DFT results

| Crystal | System | Method | Upward displacement of the Al atom at 10.12 fs [Å] | Upward displacement of the Al atom at 19.36 fs [Å] | Upward displacement of the Al atom at 29.1 fs [Å] | Upward displacement of the Al atom at 39.37 fs [Å] | Upward displacement of the Al atom at 50.34 fs [Å] | Upward displacement of the Al atom at 62.27 fs [Å] |
|---|---|---|---|---|---|---|---|---|
| clean (111)-oriented aluminum surface | recoil ejection of Al from the surface, kick 25° from the outward normal at a random open azimuth to the Al atom, which has 9 Al-Al bonds to the surface and is outermost, 0.83 nm² cell at 0 K, one trajectory after a recoil of 5.38 eV | r²SCAN molecular dynamics | 0.56 | 1.06 | 1.56 | 2.06 | 2.56 | 3.04 |